{"compound": "tetragonal titanium niobium oxide (TiNbO4)", "space_group": "I-4m2", "system": "hafnium incorporated on the titanium sublattice, on 1 of 5 sublattice sites", "method": "AM05", "remark": "doubtful", "average DOS within approximately ±0.4 eV of the Fermi level [states/eV per atom]": 0.507}
{"compound": "LaAlO3", "space_group": "I4/mcm", "system": "(100) surface, 5.4 Å film", "method": "PBEsol+D3", "electron affinity [eV]": 1.94}